{"compound": "O vacancy with added S near the interface of SiO2 on the polar faces of 4H-SiC", "system": "depth 0.9 Å in a-SiO2 from interface 1, on Si-face 4H-SiC (0001)", "method": "DFT (r2SCAN)", "remark": "one site in one model; shallow levels aren't counted", "charge state stable throughout the bandgap of 4H-SiC [e]": 0.00}
{"compound": "C substituting for Si close to the interface between Al2O3 and 4H-SiC(0001)", "system": "3.4 Å into 4H-SiC from interface 1 (Si face, (0001), 4H-SiC/Al2O3), site bonded to 4 C", "method": "DFT (r2SCAN)", "remark": "one site in one model; shallow levels aren't counted", "charge state stable throughout the bandgap of 4H-SiC [e]": 0.00}